Computed values

According to GGA-PBEsol, neutral silver on the tantalum site (Ag_Ta) in hexagonal Al3AgTa2 (space group P63/mmc, hexagonal) (36-atom host supercell, chemical potentials taken from the elemental phases) has a formation energy of 1.87 eV.
According to r²SCAN+SOC, neutral indium on the gallium site (In_Ga) in tetragonal Ga2InZr2 (space group P4/mbm, tetragonal) (30-atom host supercell, chemical potentials taken from the elemental phases) (remark: doubtful: it includes the strain energy of another functional's geometry) has a formation energy of 1.11 eV.